Within MACE-MPA-0 (machine-learned potential), Ga substituting for Si in LaRhSi in P213 (1 in 8) is found to have a substitutional energy of 0.71 eV.
Within vdW-DF3-opt2, a (100) film of KNa2VO4 (about 14 Å thick (on the ordered crystal's own axes), with Se for the outermost O) is found to have an ionization energy of 6.22 eV.
Within PET-MAD-S 1.6 (machine-learned potential), TaPtTe5 in Cmcm (remark: doubtful: it includes the strain energy of another functional's geometry) is found to have an E_f of -0.39 eV/atom.
The point defect Liᵢ⁰ in rhombohedral AlCl₃ in R3̄ (in the aluminum-rich limit, using a cell of 32 atoms) was studied in LDA (remark: doubtful: it includes the strain energy of another functional's geometry), where its energy of formation equals 0.50 eV.
Within Stillinger-Weber (force field), CdHg2STe2 in Imm2 (remark: without LO-TO splitting) is found to have a maximum zone-center phonon frequency (no LO-TO splitting) of 344 cm⁻¹.
Within LDA, orthorhombic Na₂NiSe₂ in Cmc2₁ is found to have an E_f of -0.70 eV/atom.
Within PBEsol, Nb2C in P-3m1 is found to have a DOS near EF (about ±0.2 eV) of 0.478 states/eV per atom.
The point defect V_{Zn}⁰ (site 2 of 3) in orthorhombic GeIr₆Zn₅ in Cmmm (36-atom host supercell, chemical potentials taken from the elemental phases) was studied in r2SCAN+SOC (remark: doubtful: it includes the strain energy of another functional's geometry), where its energy of formation equals 2.85 eV.
Within N12, the point defect Hf_{Sc} in orthorhombic NiScZn₄ in Pmma (1/4 substitution) is found to have a DOS near EF (about ±0.4 eV) of 0.494 states/eV per atom.
Within HSE06, the point defect Cu_{Hf} in hexagonal Hf₂S in P6₃/mmc (1/16 substitution) is found to have a substitutional energy of 1.60 eV.
The point defect Ta_{Nb} in cubic Nb₄O₁₂Sr₃ in Im3̄ (1/8 substitution) was studied in optB88-vdW, where its DOS near EF (about ±0.4 eV) equals 0.178 states/eV per atom.
Fe substituting for Ru in SrRu2GeAs in I4mm (1 in 10) was studied in SG4, where its DOS near EF (about ±0.4 eV) equals 0.549 states/eV per atom.